Relaxed structures from a DFT study of an ordered monolayer of the phosphonic acid C11H23O3P (R-PO(OH)2 → RPO3H* + H*, R = undec-10-enyl, H* on a surface anion) on bare GaN(10-10)

They can include metastable forms, forms that only their symmetry keeps from distorting, and reference structures, such as a clean host or a free molecule. Many lattices were held, and may come from another functional. Learned potentials proposed many of the starting structures, and made any amorphous part.

A slab (22 C, 24 Ga, 46 H, 24 N, 6 O and 2 P atoms), relaxed in rev-vdW-DF2 with the first 24 atoms held:
124
Lattice="-8.053 1.5158 0 -0.3234 -6.0632 0 0 0 48" pbc="T T F"
N -2.652 -5.104 1
N -7.912 -2.072 1
N -5.12 -0.557 1
Ga -7.057 -3.647 1.248
Ga -4.265 -2.131 1.248
Ga -1.473 -0.616 1.248
Ga -1.551 -3.802 1.797
Ga -6.812 -0.77 1.797
Ga -4.02 0.746 1.797
N -5.271 -3.609 1.881
N -2.479 -2.093 1.881
N -7.74 0.939 1.881
N -1.259 -4.341 3.729
N -6.519 -1.309 3.729
N -3.727 0.207 3.729
Ga -0.334 -6.043 3.779
Ga -5.595 -3.012 3.779
Ga -2.803 -1.496 3.779
Ga -2.953 -4.549 4.622
N -6.677 -4.348 4.649
N -3.885 -2.832 4.649
Ga -8.214 -1.517 4.622
N -1.093 -1.316 4.649
Ga -5.422 -0.001 4.622
N -2.661 -5.099 6.486
Ga -6.986 -3.785 6.509
Ga -4.19 -2.263 6.514
N -7.912 -2.067 6.488
Ga -1.404 -0.749 6.51
N -5.121 -0.548 6.503
Ga -4.346 -5.302 7.439
Ga -1.563 -3.785 7.405
N -5.283 -3.585 7.433
Ga -6.82 -0.759 7.432
N -7.755 0.956 7.433
N -2.494 -2.06 7.456
N -1.269 -4.355 9.231
Ga -0.338 -6.059 9.278
Ga -5.604 -3.025 9.276
Ga -2.799 -1.486 9.313
N -6.519 -1.317 9.292
N -3.709 0.222 9.312
N -6.674 -4.384 10.136
Ga -2.951 -4.502 10.205
Ga -0.165 -3.072 10.187
N -3.903 -2.823 10.161
N -1.075 -1.353 10.194
Ga -5.411 -0.014 10.237
H -6.756 -4.074 11.124
H -4.105 -2.577 11.148
H -1.125 -1.032 11.186
O -8.041 -2.343 11.861
O -5.054 -0.672 11.943
O -2.457 -4.582 11.99
P -1.05 -4.7 12.666
O -5.326 -4.291 12.659
O -0.345 -0.106 12.756
P -5.146 0.36 13.158
H -7.28 0.632 13.493
H -2.953 -0.261 13.829
O -6.515 0.092 13.91
H -1.232 -2.782 13.99
C -1.171 -3.854 14.247
C -3.909 -0.147 14.37
H -7.108 -2.762 14.572
H -4.265 -2.287 14.561
H -2.126 -4.135 14.723
H -4.121 -5.331 15.033
C -8.029 -2.633 15.17
C -4.211 -1.394 15.213
H -0.112 -0.191 15.434
H -5.205 -1.29 15.682
H -7.848 -1.747 15.803
H -2.146 -1.648 15.824
C -8.264 -3.855 16.057
H -6.172 -4.318 16.329
C -3.144 -1.579 16.297
H -3.447 -3.708 16.577
H -1.109 -5.199 16.681
H -3.111 -0.667 16.927
C -7.071 -4.161 16.957
C -3.36 -2.795 17.199
H -7.094 -0.213 17.214
H -6.855 -3.274 17.587
H -1.265 -3.049 17.685
H -4.329 -2.7 17.727
C -6.963 0.684 17.851
C -2.234 -2.985 18.218
H -4.865 0.364 18.269
H -7.911 0.799 18.414
H -2.498 -5.121 18.471
C -5.816 0.447 18.831
H -2.163 -2.082 18.856
H -6.107 -1.682 19.043
C -2.408 -4.217 19.106
H -6.03 -4.725 19.481
H -0.317 -4.566 19.563
H -3.366 -4.142 19.655
C -6.001 -0.795 19.699
C -1.27 -4.415 20.107
H -3.889 -1.02 20.111
H -6.951 -0.72 20.263
H -1.272 -0.464 20.484
H -1.134 -3.489 20.699
H -5.036 -3.167 20.68
C -4.844 -1.028 20.671
C -1.515 -5.584 21.06
C -4.965 -2.355 21.433
H -4.78 -0.189 21.391
H -2.491 -5.444 21.562
H -7.495 -4.407 21.654
H -2.806 -2.499 21.888
H -5.907 -2.387 22.008
C -0.423 -5.734 22.129
C -3.801 -2.625 22.337
H -0.335 -4.765 22.661
H -6.655 -0.344 22.982
C -0.407 -0.752 23.12
C -7.646 -0.247 23.436
C -3.886 -2.995 23.617
H -1.392 -0.687 23.603
H -4.854 -3.129 24.11
H -2.994 -3.18 24.219
H -7.928 -1.004 24.172

A slab (22 C, 24 Ga, 46 H, 24 N, 6 O and 2 P atoms), relaxed in rev-vdW-DF2 with the first 24 atoms held:
124
Lattice="8.3763 4.5474 0 -2.4687 4.5474 0 0 0 48" pbc="T T F"
N 0.464 2.475 1
N 3.256 3.991 1
N 6.048 5.507 1
Ga 1.319 0.9 1.248
Ga 4.111 2.416 1.248
Ga 6.903 3.932 1.248
Ga -1.228 2.262 1.797
Ga 1.564 3.777 1.797
Ga 4.356 5.293 1.797
N -2.155 3.97 1.881
N 0.637 5.486 1.881
N 3.429 7.002 1.881
N -0.935 1.723 3.729
N 1.857 3.239 3.729
N 4.649 4.754 3.729
Ga -0.011 0.02 3.779
Ga 2.781 1.536 3.779
Ga 5.573 3.052 3.779
Ga 0.163 3.03 4.622
Ga 2.955 4.546 4.622
N -0.769 4.747 4.649
Ga 5.747 6.062 4.622
N 2.023 6.263 4.649
N 4.815 7.778 4.649
Ga 1.385 0.762 6.508
Ga 4.19 2.284 6.507
N 0.452 2.474 6.486
Ga 6.976 3.798 6.516
N 3.263 4.001 6.489
N 6.045 5.516 6.506
Ga -1.232 2.281 7.441
Ga 1.556 3.787 7.398
Ga 4.349 5.308 7.439
N 0.628 5.504 7.407
N 3.416 7.029 7.454
N 6.201 8.544 7.455
Ga 2.786 1.517 9.249
N 1.862 3.219 9.227
Ga -0.012 0.025 9.308
N -0.927 1.733 9.31
Ga 5.57 3.044 9.305
N 4.651 4.752 9.31
N -0.764 4.726 10.132
N 2.031 6.233 10.144
Ga 0.191 3.05 10.213
Ga 2.932 4.525 10.191
Ga 5.75 6.07 10.219
N 4.819 7.767 10.193
H -0.738 5.075 11.125
H 1.786 6.435 11.134
H 4.629 8.032 11.176
O 2.999 3.917 11.931
O 6.221 5.517 11.936
O 0.619 2.898 12.022
O 0.193 5.974 12.362
P 2.092 2.806 12.596
O 4.219 6.702 13.059
P 5.469 5.889 13.272
H 5.728 3.704 13.63
H -1.38 3.099 13.706
O 5.224 4.485 13.997
H 2.391 5.328 14.071
C 6.633 6.796 14.313
C 2.093 3.2 14.35
H -0.866 1.605 14.508
H 3.103 2.875 14.657
H 0.805 4.908 14.723
H 1.381 2.513 14.843
C 1.877 4.656 14.778
H 4.988 7.714 15.383
H -1.333 4.626 15.569
C 5.985 7.296 15.613
H 2.598 7.038 15.998
H 3.51 4.661 16.181
C 2.426 4.885 16.189
C -1.563 3.832 16.307
H 5.811 6.446 16.299
H -0.583 3.424 16.626
C 2.206 6.299 16.725
H 3.589 1.95 16.808
H 1.971 4.159 16.892
H 7.557 4.798 17.176
H 1.13 1.843 17.32
C -2.284 4.457 17.501
H 5.324 4.148 18.023
H 3.961 6.42 17.989
C 0.938 1.091 18.111
C 2.863 6.528 18.087
H 5.913 8.234 18.277
H -0.532 5.308 18.457
C 5.003 3.338 18.709
H 3.903 3.441 18.797
H 2.548 5.726 18.783
H -0.82 2.053 18.922
H 1.059 3.717 18.983
C 0.193 1.761 19.265
C 0.914 2.994 19.809
H 4.275 8.029 19.99
H 0.035 1.029 20.082
H 1.93 2.714 20.144
C 5.642 3.547 20.082
H 5.557 5.715 20.072
H 1.003 5.625 20.528
H -0.848 3.943 20.633
C 5.265 4.876 20.733
H 4.165 4.939 20.836
H 2.879 7.267 20.756
C 0.18 3.687 20.955
C 0.9 4.963 21.412
H 1.928 4.719 21.737
H 0.07 2.996 21.811
H 7.011 5.005 21.996
C 5.909 5.061 22.115
H 5.801 7.269 22.201
H 1.576 1.303 22.357
C 0.187 5.706 22.501
H 5.622 4.22 22.77
C 5.545 6.361 22.765
C 0.764 6.201 23.599
H 1.836 6.077 23.782
C 4.932 6.483 23.945
H 2.658 2.198 24.351
H 4.688 7.46 24.368
H 4.661 5.603 24.537

A slab (22 C, 24 Ga, 46 H, 24 N, 6 O and 2 P atoms), relaxed in rev-vdW-DF2 with the first 24 atoms held:
124
Lattice="8.3763 4.5474 0 -2.4687 4.5474 0 0 0 48" pbc="T T F"
N 0.464 2.475 1
N 3.256 3.991 1
N 6.048 5.507 1
Ga 1.319 0.9 1.248
Ga 4.111 2.416 1.248
Ga 6.903 3.932 1.248
Ga -1.228 2.262 1.797
Ga 1.564 3.777 1.797
Ga 4.356 5.293 1.797
N -2.155 3.97 1.881
N 0.637 5.486 1.881
N 3.429 7.002 1.881
N -0.935 1.723 3.729
N 1.857 3.239 3.729
N 4.649 4.754 3.729
Ga -0.011 0.02 3.779
Ga 2.781 1.536 3.779
Ga 5.573 3.052 3.779
Ga 0.163 3.03 4.622
Ga 2.955 4.546 4.622
N -0.769 4.747 4.649
Ga 5.747 6.062 4.622
N 2.023 6.263 4.649
N 4.815 7.778 4.649
Ga 1.384 0.76 6.508
Ga 4.19 2.283 6.508
N 0.454 2.474 6.48
Ga 6.977 3.798 6.516
N 3.266 4.002 6.495
N 6.046 5.517 6.505
Ga -1.228 2.283 7.436
Ga 1.554 3.784 7.398
Ga 4.354 5.311 7.444
N 0.627 5.502 7.405
N 3.417 7.03 7.455
N 6.201 8.543 7.456
Ga 2.782 1.511 9.248
N 1.855 3.212 9.226
N -0.92 1.735 9.294
Ga 5.57 3.046 9.306
Ga 8.361 4.571 9.312
N 4.66 4.759 9.327
N -0.764 4.718 10.137
N 2.031 6.233 10.133
Ga 0.188 3.04 10.232
Ga 2.925 4.522 10.173
Ga 5.766 6.084 10.218
N 4.809 7.77 10.201
H -0.742 5.067 11.127
H 1.776 6.43 11.124
H 4.613 8.025 11.19
O 2.976 3.933 11.914
O 0.635 2.861 12.038
O 6.395 5.858 11.951
O 0.247 5.977 12.334
P 2.117 2.795 12.581
O 6.105 3.578 13.075
P 6.007 5.074 13.247
H 4.281 6.491 13.469
O 4.543 5.54 13.655
H 2.105 5.301 14.043
H -0.25 0.992 14.251
C 2.173 3.16 14.339
H -1.2 3.274 14.324
H 3.234 2.944 14.562
C 7.079 5.665 14.578
C 1.833 4.573 14.821
H 1.59 2.38 14.86
H 0.744 4.677 14.965
C 6.797 7.095 15.067
H 5.704 7.25 15.136
H 6.911 4.946 15.401
H 2.696 7.02 15.749
H 3.667 4.701 15.931
C 2.594 4.896 16.11
H -1.029 4.979 16.27
H 0.133 2.706 16.396
C -0.965 2.82 16.445
C 2.433 6.338 16.583
H 1.372 6.542 16.825
H 2.287 4.202 16.918
C -1.301 4.202 17.011
H 7.06 6.591 17.153
H 5.98 8.835 17.154
H 5.823 4.268 17.525
H 4.369 6.509 17.537
C 3.303 6.666 17.796
H 1.878 2.099 18.096
H 0.505 4.364 18.183
C 5.576 3.539 18.323
C -0.583 4.498 18.329
H 4.504 3.7 18.55
H 3.083 5.946 18.61
C 1.629 1.354 18.877
H 0.55 1.485 19.086
H -0.879 3.745 19.086
H 5.013 8.252 19.349
H 6.486 6.002 19.391
C 6.405 3.841 19.571
H 2.486 3.811 19.876
H 1.049 6.052 19.916
C 2.443 1.661 20.135
C 6.172 5.242 20.134
H 5.089 5.403 20.29
H 3.699 7.642 20.354
C 2.243 3.079 20.671
H 1.179 3.242 20.924
H -0.276 5.479 20.93
H -0.386 0.752 21.297
H -1.324 3.139 21.385
C 6.908 5.478 21.461
H 4.164 3.162 21.644
H 3.236 5.561 21.694
C 3.107 3.363 21.909
C 6.705 6.855 22.015
H 6.576 4.728 22.2
C 2.985 4.769 22.413
H 2.848 2.653 22.714
C 6.125 7.128 23.186
H 5.991 8.152 23.538
C 2.603 5.115 23.645
H 5.752 6.327 23.833
H 2.538 6.161 23.952
H 2.346 4.36 24.393

A slab (22 C, 24 Ga, 46 H, 24 N, 6 O and 2 P atoms), relaxed in rev-vdW-DF2 with the first 24 atoms held:
124
Lattice="-8.053 1.5158 0 -0.3234 -6.0632 0 0 0 48" pbc="T T F"
N -2.652 -5.104 1
N -7.912 -2.072 1
N -5.12 -0.557 1
Ga -7.057 -3.647 1.248
Ga -4.265 -2.131 1.248
Ga -1.473 -0.616 1.248
Ga -1.551 -3.802 1.797
Ga -6.812 -0.77 1.797
Ga -4.02 0.746 1.797
N -5.271 -3.609 1.881
N -2.479 -2.093 1.881
N -7.74 0.939 1.881
N -1.259 -4.341 3.729
N -6.519 -1.309 3.729
N -3.727 0.207 3.729
Ga -0.334 -6.043 3.779
Ga -5.595 -3.012 3.779
Ga -2.803 -1.496 3.779
Ga -2.953 -4.549 4.622
N -6.677 -4.348 4.649
N -3.885 -2.832 4.649
Ga -8.214 -1.517 4.622
N -1.093 -1.316 4.649
Ga -5.422 -0.001 4.622
N -2.658 -5.099 6.49
Ga -6.984 -3.781 6.512
Ga -4.196 -2.266 6.507
N -7.921 -2.067 6.489
Ga -1.4 -0.747 6.508
N -5.119 -0.546 6.5
Ga -1.572 -3.788 7.429
N -5.28 -3.594 7.443
N -2.496 -2.064 7.425
Ga -6.823 -0.755 7.412
N -7.752 0.967 7.444
Ga -4.01 0.755 7.455
Ga -0.366 -6.011 9.28
N -1.305 -4.329 9.274
Ga -5.572 -3.031 9.285
Ga -2.805 -1.518 9.272
N -6.519 -1.333 9.258
N -3.715 0.194 9.323
Ga -0.169 -3.029 10.143
N -1.083 -1.331 10.132
N -6.683 -4.37 10.171
N -3.859 -2.861 10.176
Ga -5.443 -0.025 10.198
Ga -2.993 -4.596 10.43
H -6.798 -4.062 11.148
H -4.049 -2.497 11.125
H -1.282 -1.048 11.107
O -1.656 -5.048 11.841
O -5.345 -0.802 11.92
O -7.924 -1.792 12.006
O -4.196 -4.882 12.092
O -2.925 -1.203 12.542
P -4.097 -0.228 12.694
P -0.918 -4.121 12.813
H -2.332 -2.36 13.182
H -7.532 -4.363 13.453
O -1.845 -3.178 13.646
C -8.153 -3.649 14.027
H -1.543 -0.315 14.265
C -4.532 -0.108 14.445
H -5.767 -1.871 14.55
H -7.465 -3.025 14.623
H -5.385 0.583 14.557
H -4.049 -2.204 14.737
C -1.104 -5.915 14.912
C -4.844 -1.493 15.027
H -3.671 0.357 14.957
H -7.7 -0.164 15.098
H -1.625 -5.187 15.561
C -0.143 -0.948 15.766
H -1.958 -2.09 15.963
H -7.402 0.996 16.41
C -4.992 -1.525 16.549
H -6.164 -3.342 16.582
C -1.179 -1.672 16.626
H -4.425 -3.604 16.702
H -8.092 -1.984 16.829
H -5.813 -0.859 16.869
H -4.072 -1.124 17.016
C -5.244 -2.946 17.055
H -1.683 -0.939 17.285
C -0.595 -2.797 17.48
H -2.376 -4.022 17.561
H -7.901 -0.862 18.183
C -1.653 -3.569 18.267
H -6.188 1.153 18.515
H -0.456 -5.352 18.565
C -5.377 -3.069 18.572
H -4.773 -5.144 18.69
H -2.236 -2.861 18.888
H -6.21 -2.431 18.922
C -5.614 -4.509 19.027
H -4.467 -2.672 19.062
C -1.068 -4.654 19.169
H -2.402 0.01 19.253
C -2.121 -5.441 19.949
H -0.364 -4.183 19.884
H -2.825 -4.737 20.429
H -6.566 -0.455 20.402
C -5.798 -4.656 20.536
H -0.485 -1.003 20.555
H -4.841 -0.662 20.707
H -6.649 -4.028 20.861
C -1.183 -0.286 21.023
C -5.713 -0.037 20.973
H -4.915 -4.246 21.064
H -1.486 -2.995 21.534
H -0.9 -5.712 21.7
C -2.202 -1.025 21.833
C -2.24 -2.351 21.995
H -2.969 -0.406 22.318
H -7.148 -2.057 22.352
C -6.002 -0.175 22.475
H -3.015 -2.835 22.595
H -6.868 0.47 22.725
C -6.308 -1.585 22.881
H -5.147 0.207 23.062
C -5.648 -2.289 23.802
H -5.925 -3.317 24.047
H -4.81 -1.856 24.357

A slab (11 C, 16 Ga, 23 H, 16 N, 3 O and 1 P atoms), relaxed in rev-vdW-DF2 with the first 16 atoms held:
70
Lattice="5.5842 3.0316 0 -2.4687 4.5474 0 0 0 48" pbc="T T F"
N 0.464 2.475 1
N 3.256 3.991 1
Ga 1.319 0.9 1.248
Ga 4.111 2.416 1.248
Ga -1.228 2.262 1.797
Ga 1.564 3.777 1.797
N -2.155 3.97 1.881
N 0.637 5.486 1.881
N -0.935 1.723 3.729
N 1.857 3.239 3.729
Ga -0.011 0.02 3.779
Ga 2.781 1.536 3.779
Ga 0.163 3.03 4.622
Ga 2.955 4.546 4.622
N -0.769 4.747 4.649
N 2.023 6.263 4.649
Ga 1.384 0.762 6.511
Ga 4.193 2.287 6.511
N 0.45 2.475 6.493
N 3.266 4.004 6.492
Ga 1.56 3.79 7.396
N 0.627 5.506 7.411
Ga -1.236 2.279 7.452
N -2.171 4.001 7.468
Ga 2.789 1.526 9.248
N 1.867 3.229 9.225
Ga -0.011 0.023 9.33
N -0.936 1.728 9.333
Ga 0.192 3.052 10.198
Ga 2.928 4.531 10.205
N -0.752 4.74 10.159
N 2.023 6.242 10.163
H -0.753 5.065 11.151
H 1.751 6.431 11.152
O 0.648 2.769 11.967
O 2.956 3.968 11.968
O 0.315 6.035 12.513
P 2.084 2.82 12.628
H 4.651 3.153 14.248
C 1.78 3.341 14.33
H 1.726 4.444 14.324
H 0.769 2.969 14.572
H 2.825 1.693 15.225
C 2.793 2.789 15.334
C 4.225 3.317 15.256
H 4.238 4.412 15.427
H -1.019 4.581 15.528
H 2.64 6.072 16.064
C 2.601 7.15 16.313
H 2.409 2.983 16.352
C -1.564 4.641 16.49
H 0.865 1.168 16.753
H 1.169 4.611 17.053
H -0.631 2.84 17.247
H 4.547 2.663 17.288
C -0.799 3.884 17.577
C 0.533 4.524 17.952
H 0.356 5.563 18.29
H -1.43 3.813 18.483
H 3.237 4.579 18.497
H 1.509 2.74 18.718
C 1.296 3.776 19.045
C 2.606 4.49 19.399
H -0.284 0.843 19.576
H 2.35 5.525 19.701
H 0.661 3.688 19.948
C 4.707 3.608 20.456
C 3.392 3.845 20.498
H 5.243 3.156 21.294
H 2.828 3.574 21.402

A slab (11 C, 16 Ga, 23 H, 16 N, 3 O and 1 P atoms), relaxed in rev-vdW-DF2 with the first 16 atoms held:
70
Lattice="5.5842 3.0316 0 -2.4687 4.5474 0 0 0 48" pbc="T T F"
N 0.464 2.475 1
N 3.256 3.991 1
Ga 1.319 0.9 1.248
Ga 4.111 2.416 1.248
Ga -1.228 2.262 1.797
Ga 1.564 3.777 1.797
N -2.155 3.97 1.881
N 0.637 5.486 1.881
N -0.935 1.723 3.729
N 1.857 3.239 3.729
Ga -0.011 0.02 3.779
Ga 2.781 1.536 3.779
Ga 0.163 3.03 4.622
Ga 2.955 4.546 4.622
N -0.769 4.747 4.649
N 2.023 6.263 4.649
Ga 1.4 0.769 6.511
Ga 4.176 2.277 6.512
N 0.473 2.487 6.49
N 3.241 3.99 6.493
Ga -1.232 2.274 7.395
N -2.166 3.989 7.415
Ga 1.554 3.792 7.452
N 0.62 5.514 7.47
N -0.924 1.712 9.222
Ga -0.003 0.009 9.253
Ga 2.779 1.534 9.333
N 1.851 3.238 9.332
Ga 0.133 3.011 10.215
Ga 2.985 4.56 10.188
N -0.771 4.723 10.172
N 2.041 6.25 10.164
H -1.034 4.918 11.162
H 2.024 6.57 11.156
O 3.459 4.217 11.933
O 0.157 2.438 11.974
P 4.87 4.326 12.646
O 3.127 7.551 12.584
H -1.408 2.969 14.114
H 2.497 4.027 14.229
C 4.461 4.947 14.287
H -0.207 1.903 14.902
H 1.866 6.813 14.886
C 3.312 4.18 14.96
H 2.097 1.476 15.115
C 3.709 2.843 15.59
H 2.894 4.828 15.749
C 2.491 2.006 16.005
H 1.679 2.68 16.345
H 4.343 3.04 16.476
H -1.033 3.985 16.486
H 1.224 4.969 16.869
C 0.319 5.55 17.121
C -0.826 4.578 17.398
H 0.715 0.601 17.607
H 3.902 4.938 17.927
H 0.562 6.108 18.046
H 0.428 3.128 18.413
C -0.543 3.637 18.571
C 3.945 5.627 18.792
H 2.962 6.132 18.826
H -0.423 4.239 19.493
H -0.492 1.233 20.056
C 4.134 4.817 20.082
H 1.995 4.294 20.238
C 3.002 3.871 20.349
C 3.124 2.588 20.7
H 1.636 6.669 20.828
H 2.248 1.961 20.888
H 4.211 5.532 20.927

A slab (11 C, 16 Ga, 23 H, 16 N, 3 O and 1 P atoms), relaxed in rev-vdW-DF2 with the first 16 atoms held:
70
Lattice="0.3234 6.0632 0 -5.2608 3.0316 0 0 0 48" pbc="T T F"
N -4.797 5.507 1
N -2.005 7.022 1
Ga -3.942 3.932 1.248
Ga -1.15 5.448 1.248
Ga -1.228 2.262 1.797
Ga -3.697 6.809 1.797
N -2.155 3.97 1.881
N -4.624 8.518 1.881
N -0.935 1.723 3.729
N -3.404 6.27 3.729
Ga -0.011 0.02 3.779
Ga -2.48 4.567 3.779
N -3.561 3.231 4.649
N -0.769 4.747 4.649
Ga -5.098 6.062 4.622
Ga -2.306 7.578 4.622
Ga -3.871 3.796 6.513
Ga -1.075 5.312 6.512
N -4.805 5.51 6.494
N -2.002 7.029 6.488
Ga -1.234 2.265 7.44
N -2.163 3.983 7.43
Ga -3.704 6.831 7.405
N -4.643 8.55 7.457
N -3.391 6.265 9.225
Ga -0.011 0.015 9.322
N -0.94 1.715 9.323
Ga -2.473 4.557 9.267
N -3.544 3.215 10.167
N -0.765 4.72 10.174
Ga -5.071 6.068 10.182
Ga -2.329 7.56 10.22
H -3.602 3.532 11.155
H -1.014 4.908 11.171
O -4.555 5.641 11.892
O -2.361 7.014 11.989
O -2.383 4.545 12.642
P -3.176 5.825 12.653
H -0.428 2.629 13.967
H -3.881 7.527 14.126
C -3.695 6.447 14.271
C -4.97 5.766 14.797
H -2.848 6.356 14.973
H -4.734 4.744 15.149
H -2.385 2.945 15.359
H -0.514 4.58 15.562
C -0.389 3.535 15.909
C -1.763 2.973 16.274
H -1.656 1.922 16.612
H -4.5 3.186 16.846
H -5.006 6.613 16.808
H -2.608 4.824 17.011
C -2.481 3.778 17.357
C -3.845 3.204 17.738
H -3.722 2.146 18.04
H -1.843 3.836 18.26
H -0.95 6.369 18.32
H -4.658 5.033 18.554
C -4.538 3.975 18.861
C -0.646 0.374 19.23
H -0.209 5.401 19.602
H -3.093 6.666 19.676
H -3.887 3.988 19.756
H -1.444 2.256 19.916
C -1.385 1.211 20.285
C -2.445 6.768 20.557
H -0.801 1.24 21.223
C -2.929 6.421 21.752
H -3.949 6.052 21.871
H -2.32 6.498 22.658

A slab (22 C, 40 Ga, 46 H, 40 N, 6 O and 2 P atoms), relaxed in rev-vdW-DF2 with the first 40 atoms held:
156
Lattice="-13.6372 -1.5158 0 -0.3234 -6.0632 0 0 0 48" pbc="T T F"
N -5.444 -6.62 1
N -13.497 -5.104 1
N -2.652 -5.104 1
N -10.705 -3.588 1
N -7.912 -2.072 1
Ga -12.642 -6.679 1.248
Ga -9.85 -5.163 1.248
Ga -7.057 -3.647 1.248
Ga -4.265 -2.131 1.248
Ga -1.473 -0.616 1.248
Ga -4.343 -5.317 1.797
Ga -12.396 -3.802 1.797
Ga -1.551 -3.802 1.797
Ga -9.604 -2.286 1.797
Ga -6.812 -0.77 1.797
N -10.855 -6.64 1.881
N -8.063 -5.125 1.881
N -5.271 -3.609 1.881
N -13.324 -2.093 1.881
N -2.479 -2.093 1.881
N -4.051 -5.856 3.729
N -12.104 -4.341 3.729
N -1.259 -4.341 3.729
N -9.312 -2.825 3.729
N -6.519 -1.309 3.729
Ga -11.179 -6.043 3.779
Ga -0.334 -6.043 3.779
Ga -8.387 -4.527 3.779
Ga -5.595 -3.012 3.779
Ga -2.803 -1.496 3.779
N -12.261 -7.38 4.649
Ga -5.745 -6.065 4.622
N -9.469 -5.864 4.649
Ga -2.953 -4.549 4.622
N -6.677 -4.348 4.649
Ga -11.006 -3.033 4.622
Ga -0.161 -3.033 4.622
N -3.885 -2.832 4.649
Ga -8.214 -1.517 4.622
N -1.093 -1.316 4.649
Ga -12.56 -6.816 6.513
N -5.443 -6.621 6.486
Ga -9.778 -5.301 6.513
N -13.496 -5.104 6.486
N -2.658 -5.094 6.504
Ga -6.989 -3.777 6.51
N -10.697 -3.579 6.49
Ga -4.187 -2.277 6.525
N -7.929 -2.067 6.492
Ga -1.402 -0.745 6.511
Ga -7.149 -6.816 7.403
Ga -4.371 -5.304 7.415
N -8.086 -5.093 7.443
Ga -12.397 -3.785 7.397
Ga -1.554 -3.772 7.408
N -5.298 -3.592 7.431
N -13.334 -2.068 7.437
N -2.476 -2.055 7.446
N -10.863 -6.623 7.455
Ga -9.608 -2.278 7.453
N -12.098 -4.344 9.219
N -6.526 -1.297 9.222
Ga -11.174 -6.046 9.301
N -4.059 -5.879 9.309
Ga -8.38 -4.537 9.296
N -1.241 -4.374 9.297
Ga -5.571 -2.986 9.313
N -9.312 -2.831 9.342
Ga -13.633 -1.534 9.287
Ga -2.824 -1.526 9.342
Ga -3.033 -4.422 9.968
Ga -5.774 -6.075 10.204
N -9.46 -5.885 10.201
Ga -13.776 -4.563 10.17
N -6.67 -4.35 10.163
Ga -11.02 -3.065 10.231
N -3.89 -2.832 10.155
Ga -8.175 -1.518 10.23
N -11.921 -1.342 10.184
N -1.079 -1.346 10.186
H -6.833 -4.049 11.141
H -12.461 -7.121 11.156
H -9.61 -5.563 11.175
H -1.11 -1.097 11.191
O -5.706 -6.646 11.947
O -13.234 -5.118 11.861
O -10.984 -3.869 11.924
O -7.542 -2.002 11.905
H -4.703 -2.914 12.479
P -12.389 -4.029 12.672
H -2.668 -3.985 12.717
O -13.123 -2.72 12.739
P -6.666 -0.997 12.797
H -3.587 -5.514 12.928
H -5.944 -4.023 13.124
H -11.677 -6.804 13.305
O -7.778 -5.88 13.264
C -5.194 -3.262 13.404
C -3.083 -4.688 13.476
H -1.1 -5.561 13.642
H -10.191 -5.876 13.663
C -11.193 -6.142 14.047
C -5.918 -2.066 14.045
C -12.033 -4.869 14.222
C -1.922 -5.242 14.304
C -4.124 -3.906 14.293
H -10.036 -2.659 14.341
H -5.211 -1.424 14.605
H -2.325 -1.194 14.576
H -13.019 -5.101 14.664
H -6.699 -2.384 14.75
H -1.519 -4.421 14.93
H -11.532 -4.151 14.891
H -3.59 -3.12 14.86
H -8.752 -1.606 14.907
H -4.594 -4.567 15.045
C -9.731 -2.025 15.197
C -1.971 -0.355 15.209
C -11.037 -6.928 15.352
H -8.956 -4.694 15.408
H -13.603 -2.633 15.376
H -12.026 -7.302 15.677
H -3.137 -6.15 15.874
H -7.633 -3.651 15.864
C -0.785 -0.818 16.056
H -10.679 -6.251 16.152
C -8.596 -4.05 16.231
H -7.657 -6.608 16.321
C -9.567 -2.889 16.45
H -1.519 -2.823 16.454
H -0.731 -6.021 16.642
H -6.347 -5.541 16.828
H -10.553 -3.282 16.772
C -1.113 -1.96 17.016
C -7.293 -6.003 17.172
H -12.728 -4.275 17.154
H -6.097 -2.613 17.152
H -9.214 -2.257 17.287
C -8.316 -4.904 17.468
H -1.917 -1.64 17.704
H -9.256 -5.362 17.834
C -13.531 -3.931 17.832
C -5.766 -1.997 17.999
H -12.402 -6.445 18.22
H -7.945 -4.263 18.291
H -4 -3.144 18.266
H -13.13 -3.05 18.37
C -6.673 -0.861 18.365
C -4.61 -2.3 18.596
H -7.635 -1.272 18.734
C -0.21 -3.495 18.82
C -13.222 -6.189 18.899
H -6.561 -6.345 19.198
H -4.233 -1.715 19.441
H -1.028 -3.279 19.521
H -13.496 -6.937 19.647
